DFT results

r²SCAN-D4//ωB97X-V gives gaseous NiH(NH2)Cl2 (remark: spin-contaminated; a species has a lower, rearranged form) a relative energy of the triplet state (singlet taken as zero) of 30.9 kJ mol⁻¹.
ωB97M(2)//PBE0-D3(BJ) gives gaseous [V(NEtMe)4]2 (remark: a ground state's spin is unsure) a triplet energy relative to the singlet state of 0.2 kJ mol⁻¹.
r²SCAN-D4//ωB97X-D3(BJ) predicts that gaseous RuO2(OSi(OH)3)2 has a relative energy of the triplet state (singlet taken as zero) of 7.8 kJ mol⁻¹.
PBE0-D3(BJ) gives gaseous ScI (remark: a ground state's spin is unsure) a triplet energy relative to the singlet state of -14.1 kJ mol⁻¹.